Within PBEsol, the band of the antisymmetric Ti-Cl stretch of Cl bonded to Ti (mixed with the bend of OH bonded to Hf and Ti; Hf-O stretch of OH bonded to Hf and Ti; the higher in wavenumber of 2 such; one mode per cell) at the reacting site after the step Hf-O-H* + TiCl4 → Hf-O-TiCl3* + HCl (earlier: HfCl4 binds at O-H and loses Cl as HCl, then H2O replaces the grafted group's Cl with OH, releasing HCl (three times)) on SiO2(101) (α-cristobalite, 4.9 single silanols/nm²) (1.6 nm² per periodic cell) (remark: such values missed their lab check in r2SCAN+rVV10; the product may have lower forms) is found to have a harmonic frequency of 490 cm⁻¹.